First-principles data

HSE06, as a correction to r2SCAN+rVV10 gives a (103)-oriented monoclinic SbO(SO4)F surface (P21/c) an ionisation energy by HSE06 of 10.13 eV and an electron affinity by HSE06 at the most stable face of 5.66 eV.

HSE06, as a correction to r2SCAN gives a (110)-oriented Zn2SiO4-II surface (against: CdTe) (remark: about 2.1 eV less on a face of like energy) an ionisation energy by HSE06 of 9.76 eV and an electron affinity by HSE06 of 5.04 eV.

HSE06, as a correction to r2SCAN+rVV10 predicts that a (010)-oriented monoclinic CsRbAgNbS4 surface (C2/c) (against: InP) (remark: about 0.4 eV more on a face of like energy) has an ionisation energy by HSE06 of 5.04 eV and an electron affinity by HSE06 of 1.88 eV.

HSE06, as a correction to r2SCAN+rVV10 predicts that a (110)-oriented orthorhombic CuF2 surface (Pnnm) has an ionisation energy by HSE06 of 9.07 eV and an electron affinity by HSE06 at the most stable face of 4.90 eV.

As measured, PbS (Fm-3m) has an ionisation energy of 5 eV (photoemission threshold) and an electron affinity of 4.6 eV (300 K). HSE06, as a correction to r2SCAN+rVV10 predicts that a (010)-oriented orthorhombic PbS surface (Cmcm) has an ionisation energy by HSE06 of 4.45 eV and an electron affinity by HSE06 at the most stable face of 2.93 eV.

HSE06, as a correction to r2SCAN+rVV10 gives a (010)-oriented monoclinic NiMnF8 surface (P2/c) an ionisation energy by HSE06 of 11.77 eV and an electron affinity by HSE06 at the most stable face of 8.74 eV.

HSE06, as a correction to r2SCAN predicts that a (010)-oriented monoclinic Y2MgGeO6 surface (P21/c) (against: Si) has an ionisation energy by HSE06 of 7.77 eV and an electron affinity by HSE06 of 1.06 eV.

HSE06, as a correction to r2SCAN+rVV10 predicts that a (010)-oriented orthorhombic ordered Ge0.25Si0.75C surface (Pmn21) (against: water) has an ionisation energy by HSE06 of 5.95 eV and an electron affinity by HSE06 of 2.75 eV.

HSE06, as a correction to r2SCAN+rVV10 predicts that a (100)-oriented orthorhombic Ra2CdO3 surface (Cmc21) has an ionisation energy by HSE06 of 3.26 eV and an electron affinity by HSE06 at the most stable face of 1.06 eV.

HSE06, as a correction to r2SCAN+rVV10 gives a (111)-oriented cubic HgFe2O4 surface (Fd-3m) (remark: a learned potential puts a cut that couldn't be used 0.24 J/m² lower) an ionisation energy by HSE06 of 6.22 eV and an electron affinity by HSE06 at the most stable face of 3.78 eV.

HSE06, as a correction to r2SCAN+rVV10 gives a (001)-oriented monoclinic Hg2(HF)(OH)2F2 surface (P21) an ionisation energy by HSE06 of 9.05 eV and an electron affinity by HSE06 at the most stable face of 6.03 eV.

HSE06, as a correction to r2SCAN+rVV10 gives a (0001)-oriented hexagonal WSi2N4 surface (P63/mmc) an ionisation energy by HSE06 of 5.41 eV and an electron affinity by HSE06 of 2.84 eV.

HSE06, as a correction to r2SCAN+rVV10 gives a (001)-oriented tetragonal NaCa3MnMo3O16 surface (P-4) (remark: from the mean of two faces 0.4 eV apart) an ionisation energy by HSE06 of 8.24 eV and an electron affinity by HSE06 at the most stable face of 5.98 eV.

HSE06, as a correction to r2SCAN gives the (0001) surface of CaCdIn(OH)S3 (R-3m) an ionisation energy by HSE06 of 7.52 eV and an electron affinity by HSE06 of 5.23 eV.

HSE06, as a correction to r2SCAN+rVV10 gives a (001)-oriented monoclinic Hg(HF)(OH)F surface (P21) an ionisation energy by HSE06 of 7.81 eV and an electron affinity by HSE06 at the most stable face of 4.35 eV.

Experimentally, CaO (Fm-3m) has an electron affinity of 1 eV. HSE06, as a correction to r2SCAN+rVV10 predicts that a (100)-oriented rock-salt CaO surface (Fm-3m) (atoms: relaxed in HSE06, against: Si) has an ionisation energy by HSE06 of 5.05 eV and an electron affinity by HSE06 of -0.26 eV.

HSE06, as a correction to r2SCAN+rVV10 predicts that a (010)-oriented monoclinic MoTe5O18 surface (Pc) has an ionisation energy by HSE06 of 11.02 eV and an electron affinity by HSE06 at the most stable face of 7.94 eV.

HSE06, as a correction to r2SCAN+rVV10 gives a (001)-oriented monoclinic Ag2Al2TeS3 surface (C2) (remark: from the mean of two faces 0.4 eV apart) an ionisation energy by HSE06 of 6.41 eV and an electron affinity by HSE06 of 3.79 eV.

HSE06, as a correction to r2SCAN+rVV10 predicts that a (010)-oriented orthorhombic Ag2MnSiSe4 surface (Pmn21) has an ionisation energy by HSE06 of 5.85 eV and an electron affinity by HSE06 at the most stable face of 3.84 eV.

HSE06, as a correction to r2SCAN predicts that a (211)-oriented pyrochlore La2Hf2O7 surface (against: GaAs) (remark: a learned potential puts a cut that couldn't be used 0.46 J/m² lower) has an ionisation energy by HSE06 of 6.34 eV and an electron affinity by HSE06 of 0.34 eV.

HSE06, as a correction to r2SCAN predicts that the (1-11) surface of Sr4Ca2Pb2Mg3NiW4O24 (P-1) (against: InP) (remark: about 1.6 eV more on a face of like energy) has an ionisation energy by HSE06 of 5.47 eV and an electron affinity by HSE06 of 1.64 eV.

HSE06, as a correction to r2SCAN+rVV10 gives the (20-1) surface of NiV2O6 (C2/m) an ionisation energy by HSE06 of 9.94 eV and an electron affinity by HSE06 of 6.40 eV.

HSE06, as a correction to r2SCAN+rVV10 gives a (010)-oriented monoclinic Li2GaAlTe2Se2 surface (Pc) (against: water) an ionisation energy by HSE06 of 6.23 eV and an electron affinity by HSE06 of 3.38 eV.

HSE06, as a correction to r2SCAN+rVV10 predicts that a (0001)-oriented trigonal SiH surface (P-3m1) has an ionisation energy by HSE06 of 5.57 eV and an electron affinity by HSE06 of 2.84 eV.